DFT results

tetragonal (P42/nmc) ZrO2 with Sn on 6.25% of the cation sites, clamped to the polar phase's (001) plane at 0% biaxial strain, in its own lowest orientation, one quasi-random Zr30Sn2O64 cell
functional: r2SCAN+rVV10
average Z*_Born(Sn): 4.42 e
average Z*_Born(Zr): 5.41 e
average Z*_Born(O): -2.68 e